Calculated properties

formula; functional; remark; work function of the parted electrode [eV]; unrelaxed work of separation [J/m²]
crystalline CuW gate on amorphous ZrO₂, with 2 interfacial O atoms per nm²; r²SCAN; a learned potential made the glass; 4.813; 2.925